With a collision-limit estimate on ωB97M-V//PBE0-D3(BJ), we obtain for the gas-phase reaction LaCl2(NMe2) → LaCl2 + NMe2 (remark: not checked against measurements) a common logarithm of an upper bound on the high-pressure-limit rate constant in s⁻¹ at 200 °C of -22.2, a common logarithm of an upper bound on the high-pressure-limit rate constant in s⁻¹ at 300 °C of -15.0 and a common logarithm of an upper bound on the high-pressure-limit rate constant in s⁻¹ at 400 °C of -10.0. With transition-state theory on HSE06-D3(BJ)//r2SCAN+rVV10 with a ωB97M-V cluster correction, we obtain for the etch step (*Ge)3GeCl + H2O(g) → (*Ge)2GeCl(OH) + *GeH (H2O breaking the Ge-Ge back bond) on slab of Ge(111) whose top-layer atoms are each capped with one Cl (supercell cross-section 1.25 nm²) (remark: r2SCAN+rVV10 missed its lab check on barriers) a decadic logarithm of the barrier-crossing frequency per vacant site in s⁻¹ from the gas at 1 Torr and 25 °C of -36.0, a decadic logarithm of the barrier-crossing frequency per vacant site in s⁻¹ from the gas at 1 Torr and 250 °C of -19.7, a decadic logarithm of the barrier-crossing frequency per vacant site in s⁻¹ from the gas at 1 Torr and 600 °C of -10.9 and a log10 k (k in s⁻¹, reaction from the adsorbed state, 25 °C) of -29.6. With ωB97M(2)//PBE0-D3(BJ), we obtain for the gas-phase reaction VCl3(OiPr) → VCl3 + OiPr (remark: not checked against measurements) a reaction enthalpy for bond cleavage at 298 K of 357.9 kJ/mol. Calculations on the reaction B-N + H2 → B-H + H-N of one molecule with one B-N bond in a-SiBCN containing 8 at.% H (Si28B24N54C8H10 cell) (for cleavage of an individual 1.55 Å B–N bond chosen for a low-lying transition state, target B bearing 3 N, departing N shared by 2 B and 1 Si at 105° and 118° to that bond) with rev-vdW-DF2 on r2SCAN+rVV10 geometries (remark: barely checked against measurements; the glass is a bond-switching model; this glass's gap and easiest reactions may be those of defects; probably about 0.2 eV too low, to judge by coupled cluster on molecules) yield a ΔE‡ (relative to the separated gas molecule and glass) of 0.66 eV and an ETS − E(lowest state of the molecule beside the bond) of 0.84 eV. With LDA, we obtain for the Ruddlesden-Popper phase Ca3Ti2O7 ((001) film at 0% biaxial strain, space group Cmc21) (remark: not checked against measurements) an energy of the strained cell relative to the stress-free cell of 4.3 meV per formula unit and a mean in-plane stress (positive for tension) of 0.0 GPa. With ωB97M-V//r2SCAN+rVV10, we obtain for the reaction Co(acac)* + Cl* → CoCl(acac)(g) at the added Co atom (originally bonded to 4 Cl) on CoCl2(10-14) + 1 CoCl2 unit (1.49 nm^2 surface supercell) (remark: not checked against measurements) an E_des of the etch product of 1.83 eV. With harmonic transition-state theory on optB88-vdW//rev-vdW-DF2, we obtain for the elementary step HCpEt* → CpEt* + H* on the (0001) surface of ruthenium (EtCpH: 1-ethylcyclopentadiene) (remark: the same calculation in rev-vdW-DF2 missed its lab check on barriers) a log10 of the forward rate coefficient in s⁻¹ at 200 °C of 11.1, a log10 of the forward rate coefficient in s⁻¹ at 300 °C of 11.6, a log10 of the forward rate coefficient in s⁻¹ at 400 °C of 12.0, a base-10 logarithm of the per-site reverse rate constant in s⁻¹ at 300 °C and unit coverages of 4.5 and a log10 of the reaction probability per gas-surface collision at 300 °C of 0.0. With HSE06 on r2SCAN geometries, we obtain for an O atom (bonded to 3 In and 1 Zn at 2.00 to 2.19 Å) in amorphous In-Ga-Zn oxide (In:Ga:Zn = 2:2:1) (defect-free, quenched sample 3) (remark: such values missed their lab check; a learned potential made the glass) a nuclear quadrupole coupling constant C_Q of ¹⁷O of 1.41 MHz. With ωB97X-D3(BJ), we obtain for the transition state of the gas-phase reaction Al(CH3CH(CH3)O)(CH3)2 + cyclo[OSiH2OSiH2] → Al(OSiH2OSiH2CH3)(CH3CH(CH3)O)(CH3) (singlet path; second reactant: a molecular model of a siloxane ring of two Si; surface modeled: silica) a length of the forming Si–C bond of 2.06 Å and a Mayer bond order of the forming Si-C bond of 0.78. Calculations on P in place of one Cu atom 3.6 Å below the Cu(100) surface with RPBE on rescaled rev-vdW-DF2 geometries (remark: the same calculation in rev-vdW-DF2 missed its lab check on pure metals) yield a substitution energy of P for Cu (P referenced to gas-phase PH3 minus 3/2 H2, Cu to solid Cu) of 0.32 eV and an energy of segregation from the corresponding site 5.4 Å deep to this site (negative if favorable) of 0.04 eV. Calculations on an O atom (bonded to 3 Hf at 2.04 to 2.09 Å; 5.9 Å into the monoclinic HfO2 from the interface) in a stack of monoclinic HfO2(001) film on an amorphous SiO2 substrate with HSE06 (remark: one small model of the interface) yield an IAO-derived net atomic charge q(O) in the ground state of -0.75 e. Calculations on an extra Na atom in amorphous Si4O5N2 (charge +1, Fermi level at mid-gap, mean over cells' lowest sites) with r2SCAN+rVV10 on r2SCAN geometries (remark: not checked against measurements; a learned potential made the glass) yield a solution energy relative to bulk Na of -1.59 eV and an incorporation energy relative to an isolated Na atom of -2.72 eV.